Computed values

We ran band alignment (HSE06, as a correction to r2SCAN+U+rVV10) on the (121) surface of TmCrO3 (Pnma) (remark: about 0.3 eV less on a face of like energy; 4f levels left out) and found that its hole barrier height Φh from GaAs (HSE06, most stable facet) is 1.61 eV.